{"formula": "SnTi", "sg": "P63/mmc", "xc": "HISS", "theoretical band gap [eV]": 0.00}
{"formula": "In4P3Sb", "sg": "Amm2", "case": "-0.75% biaxial strain in the (100) plane", "xc": "DFT-LDA", "strain-induced change in total energy [meV per atom]": 1.138, "mean biaxial stress (tension positive) [GPa]": -0.909}
{"formula": "AgAlHgTe3", "sg": "Cm", "xc": "DFT (PBEsol)", "remark": "without LO-TO splitting", "highest optical phonon frequency at Γ [cm^-1]": 318}
{"formula": "Li6S2Se", "sg": "I4/mmm", "case": "+0.75% biaxial strain in the (001) plane", "xc": "r2SCAN meta-GGA", "unit-cell parameter a [Å]": 4.122, "unit cell dimension c [Å]": 17.33, "density ρ [g/cm^3]": 2.083, "mean NN distance [Å]": 2.504, "shortest S–neighbor distance in the first coordination shell [Å]": 2.496, "longest S–X distance (X = first-shell neighbor) [Å]": 2.499}
{"formula": "zirconium(IV) nitride", "sg": "R-3m", "case": "-1.6% biaxial strain in the (0001) plane", "xc": "r2SCAN meta-GGA", "frequency of the lowest Γ-point optical mode (negative values denote imaginary frequencies) [cm^-1]": 87.38, "lattice thermal conductivity at 300 K, averaged over x, y and z [W/m·K]": 10.64, "lattice thermal conductivity perpendicular to the c axis at 300 K [W/m·K]": 12.09, "c-axis lattice thermal conductivity at 300 K [W/m·K]": 7.720, "Tr(κL)/3 at 300 K with zero isotopic mass variance [W/m·K]": 10.80}
{"formula": "Al3AsP2", "sg": "P3m1", "case": "+1.5% uniaxial strain along [1-100]", "xc": "PET-OMAD-S (machine-learned potential)", "average volume per atom [Å^3/atom]": 21.4}
{"formula": "LiZn2GaS4", "sg": "I-42m", "xc": "DFT (PBEsol)", "θD from the mean sound velocity [K]": 345.8}
{"formula": "Al4InP4Sb", "sg": "R3m", "case": "+3% uniaxial strain along [11-20], other dimensions held", "xc": "DFT (PBEsol)", "remark": "doubtful: the gap is so narrow that the bands may be crossed or inverted", "theoretical minimum direct band gap [eV]": 0.482}
{"formula": "CsIO3", "sg": "Pmn21", "xc": "HLE17", "energy at which optical absorption first reaches 10 per micrometre [eV]": 3.784, "reflectivity at 589 nm [%]": 11.03, "n at 589 nm": 1.995, "extinction coefficient at 589 nm": 0.000, "n at 193 nm": 1.635, "extinction coefficient at 193 nm": 0.530}
{"formula": "chalcopyrite copper indium telluride", "case": "-1.5% biaxial strain in the (110) plane, other dimensions held", "xc": "PET-OMAD-S (machine-learned potential)", "frequency of the lowest Γ-point optical mode (negative values denote imaginary frequencies) [cm^-1]": 42.05}
{"formula": "AlB2-type NbB2", "sg": "P6/mmm", "case": "+1.6% biaxial strain in the (10-10) plane, other dimensions held", "xc": "MS2", "mean density of states in a window of roughly ±0.2 eV centred on EF [states/eV per atom]": 0.363, "mean magnitude of the group velocity on the Fermi surface [10⁵ m/s]": 8.103, "strain-induced change in total energy [meV per atom]": 10.07, "mean biaxial stress (tension positive) [GPa]": 10.76}
{"formula": "CdO6RuSr2", "sg": "C2/m", "xc": "DFT (PBEsol)", "mean density of states in a window of roughly ±0.2 eV centred on EF [states/eV per atom]": 0.486, "spin polarization ratio near the Fermi energy [%]": 99.05, "G_VRH [GPa]": 30.89, "modulus of elasticity (Hill average) [GPa]": 85.82, "maximum spin magnetic moment on a single atom [μ_B]": 1.073, "VRH Poisson's ratio": 0.389}